Compound & Symmetry & Functional & Remark & Result \\
\hline
Pb3STeSe & C2/m & GGA-PBEsol & - & polycrystalline shear modulus in the Voigt-Reuss-Hill approximation 28.23 GPa; Young's modulus (Voigt–Reuss–Hill average) 71.59 GPa; largest normal-mode wavenumber at the simulation cell's Brillouin-zone center 187.6 cm^-1; mixing energy relative to Pb$_3$STe$_2$ and Pb$_3$SSe$_2$ in the P-3m1 structure 13.07 meV per atom; Poisson's ratio (Voigt–Reuss–Hill average) 0.268; aggregate compressional wave velocity V$_P$ 3.296 km/s \\
A15 Mo$_3$Pt & Pm-3n, No. 223 & r²SCAN & - & polycrystalline shear modulus in the Voigt-Reuss-Hill approximation 88.48 GPa; Young's modulus (Voigt–Reuss–Hill average) 240.5 GPa; elastic stiffness coefficient c$_{11}$ 517.9 GPa; elastic stiffness coefficient c$_{12}$ 167.9 GPa; elastic stiffness coefficient c$_{44}$ 53.95 GPa; Poisson's ratio (Voigt–Reuss–Hill average) 0.359 \\
Zr2PtS4Se2 & P3m1 & MACE-MPA-0+D3(BJ) (machine-learned potential) & - & polycrystalline shear modulus in the Voigt-Reuss-Hill approximation 24.11 GPa; Young's modulus (Voigt–Reuss–Hill average) 60.29 GPa; elastic stiffness coefficient c$_{11}$ 137.1 GPa; elastic stiffness coefficient c$_{12}$ 35.67 GPa; elastic stiffness coefficient c$_{13}$ 14.86 GPa; elastic stiffness coefficient c$_{33}$ 36.38 GPa \\
FeCu$_3$ & P4/mmm, No. 123 & EAM (force field) & doubtful & polycrystalline shear modulus in the Voigt-Reuss-Hill approximation 40.49 GPa; Young's modulus (Voigt–Reuss–Hill average) 110.0 GPa; Poisson's ratio (Voigt–Reuss–Hill average) 0.359 \\